First-principles data

* β-gallium oxide [C2/m, monoclinic], Ga-site vacancy (VGa), charge +2, spin 3/2, on the Ga site with 4 O at a mean 1.84 Å, about C1 symmetry, nucleus: Ga with 6 O at 1.92 to 2.09 Å, 2.0 Å from the atom with the most spin: r2SCAN on HSE06 geometries (remark: a lower, rearranged state exists; the state is in doubt; the ground state is unsure) e²qQ/h for ⁶⁹Ga 11.4 MHz, net unpaired spin inside the atomic Voronoi polyhedron -0.008 electrons
* wurtzite GaN [P63mc], Mg on Ga's site, charge 0, spin 1/2, about C1 symmetry, nucleus: Ga with 4 N at 1.90 to 1.96 Å, 1.9 Å from the atom with the most spin, mean of 2 alike: DD-PBE0 on HSE06 geometries (remark: may not be the lowest state of this charge; the cell is far too small for this state) e²qQ/h for ⁶⁹Ga -11.4 MHz, net unpaired spin inside the atomic Voronoi polyhedron -0.002 electrons
* monoclinic IGZO (InGaZnO4) [P2/m, monoclinic], Si at the Ga position complexed with a F interstitial defect (Si_Ga–F_i), Ga and Zn ordered in rows, charge +1, spin 1/2, about C1 symmetry, nucleus: Ga with 5 O at 1.87 to 2.13 Å, 3.58 Å from the atom with the most spin: r2SCAN on HSE06 geometries (remark: a lower, rearranged state exists) e²qQ/h for ⁶⁹Ga 6.60 MHz, net unpaired spin inside the atomic Voronoi polyhedron 0.001 electrons